Compound	System	Theory	Remark	Result
an O vacancy with added H and F near the interface of amorphous Al2O3 on amorphous InGaZnO4	0.6 Å into the amorphous Al2O3 from interface 1	DFT (r2SCAN)	one site in one model; a lower structure may be missing; not checked against measurements	passivation reaction energy (exothermic negative), chemical potentials from H2 and F2 molecules, Fermi level at midgap of amorphous InGaZnO4 -5.02 eV; passivation reaction energy (negative if exothermic) from HF (Fermi level at mid-gap of amorphous InGaZnO4) -2.20 eV
O monovacancy with additional H and F near the interface of amorphous InGaZnO4 capped with amorphous SiO2 (model 2)	6.6 Å from interface 1 on the amorphous InGaZnO4 side	DFT (r2SCAN)	one site in one model; a nearby site is lower; a lower state of another sort isn't counted; a lower structure may be missing; not checked against measurements	passivation reaction energy (exothermic negative), chemical potentials from H2 and F2 molecules, Fermi level at midgap of amorphous InGaZnO4 -5.66 eV; passivation reaction energy (negative if exothermic) from HF (Fermi level at mid-gap of amorphous InGaZnO4) -2.84 eV
an O vacancy with added H and F near the interface of amorphous Al2O3 on amorphous InGaZn4O7	0.2 Å into the amorphous Al2O3 from interface 1	HISS	one site in one model; a nearby site is lower; a lower state of another sort isn't counted; a lower structure may be missing; not checked against measurements	passivation reaction energy (exothermic negative), chemical potentials from H2 and F2 molecules, Fermi level at midgap of amorphous InGaZn4O7 -5.19 eV; passivation reaction energy (negative if exothermic) from HF (Fermi level at mid-gap of amorphous InGaZn4O7) -2.15 eV
O vacancy with added H and F near the interface of amorphous HfO2 on amorphous In2O3	0.0 Å from interface 1 on the amorphous HfO2 side	HISS	one site in one model; a lower structure may be missing; not checked against measurements	passivation reaction energy (exothermic negative), chemical potentials from H2 and F2 molecules, Fermi level at midgap of amorphous In2O3 -6.01 eV; passivation reaction energy (negative if exothermic) from HF (Fermi level at mid-gap of amorphous In2O3) -2.97 eV
an O vacancy with added H and F near the interface of amorphous HfO2 on amorphous In3GaZn2O8	0.1 Å into the amorphous HfO2 from interface 1	DFT (r2SCAN)	one site in one model; a lower structure may be missing; not checked against measurements	passivation reaction energy (exothermic negative), chemical potentials from H2 and F2 molecules, Fermi level at midgap of amorphous In3GaZn2O8 -4.41 eV; passivation reaction energy (negative if exothermic) from HF (Fermi level at mid-gap of amorphous In3GaZn2O8) -1.59 eV